First-principles data

PET-OMAD-S (machine-learned potential) run on Pt2Li in Fd-3m finished: polycrystalline longitudinal elastic wave velocity vl = 4.457 km/s, transverse wave speed cT in a polycrystalline solid = 2.468 km/s, Debye temperature from elastic wave velocities = 321.5 K
PBE+D2 run on α-ZrNI in Pmmn finished: computed band gap Eg = 1.25 eV
GGA-PBE run on NbTaK2O6 in P4mm, biaxial ε∥ = -1.6%, (001) plane finished: a = 3.947 Å, c = 8.461 Å, mass per unit volume = 5.644 g cm⁻³, mean distance to the closest neighbouring atom = 2.093 Å, shortest O–neighbor distance in the first coordination shell = 1.848 Å, first-shell O bond distance (max.) = 1.986 Å
SevenNet-l3i5 (machine-learned potential) run on GaAl2LuO6 in R3 finished: lowest optical phonon frequency at Γ (imaginary shown as negative) = 143.7 cm^-1
GGA-PBEsol run on PtPdP in P-62m finished: electronic DOS in a window of about ±0.2 eV centered on the Fermi energy = 0.574 states/eV per atom
GGA-PBEsol run on GeZrN2 in P-6m2 finished: lowest optical phonon frequency at Γ (imaginary shown as negative) = -266.8 cm^-1
DFT-LDA run on CuKO in P4/mmm (remark: doubtful: it includes the strain energy of another functional's geometry) finished: heat of formation = -0.98 eV per atom
DFT-LDA run on TaZr in R-3m finished: electronic DOS in a window of about ±0.2 eV centered on the Fermi energy = 1.392 states/eV per atom, mean Fermi speed = 5.084 10⁵ m/s
DFT-LDA run on GePN3 in Amm2, constrained to the SnPN3 lattice (remark: doubtful: the gap is so narrow that the bands may be crossed or inverted) finished: computed band gap Eg = 0.05 eV
r²SCAN run on CrMn4O8 in C2/m finished: computed k-mesh bandgap (can be wider than the actual bandgap, values under 0.1 eV given as 0) = 0.00 eV
GGA-PBE run on SnTiBa2O6 in P4/mmm, biaxial ε∥ = -2.4%, (100) plane finished: c = 7.975 Å, mass per unit volume = 6.679 g cm⁻³, mean distance to the closest neighbouring atom = 2.152 Å, shortest Ti–neighbor distance in the first coordination shell = 1.920 Å, first-shell Ti bond distance (max.) = 2.090 Å, out-of-plane strain ε⊥ for the (100) orientation = 1.785 %
HSE06@PBE run on ZnAgYP2 in P3m1 finished: computed band gap Eg = 0.97 eV